First-principles data

Crystal	System	Functional	Remark	¹⁷O quadrupole coupling C_Q (eQV_zz/h) [MHz]
amorphous InGaZnO4 of low density (5.24 g/cm³)	O atom (bonded to 2 In and 1 Ga; 3.78 Å from the defect) at an O vacancy (charge +2; the missing O was bonded to 1 In, 1 Ga and 1 Zn; nearest metals In at 1.8 Å, Zn at 2.1 Å, Ga at 2.5 Å, Zn at 2.8 Å and Zn at 3.1 Å)	LAK on r2SCAN geometries	such values missed their lab check; a learned potential made the glass; includes a lasting rearrangement of the glass	5.50